Simulation summary

compound & symmetry & functional & interband imaginary permittivity ε″ at 0.5 eV & interband imaginary permittivity ε″ at 0.75 eV & interband imaginary permittivity ε″ at 1 eV & interband imaginary permittivity ε″ at 1.25 eV & interband imaginary permittivity ε″ at 1.5 eV & interband imaginary permittivity ε″ at 2 eV \\
\hline
Ca4MgIr & C2/c, no. 15 & r²SCAN & 78 & 46 & 30 & 19 & 13 & 7.3 \\